Calculated properties

Compound  Symmetry  Theory  Remark  Formation energy [eV/atom]
SnGe3S4  Cm, no. 8  TPSS  doubtful: it includes the strain energy of another functional's geometry  -0.33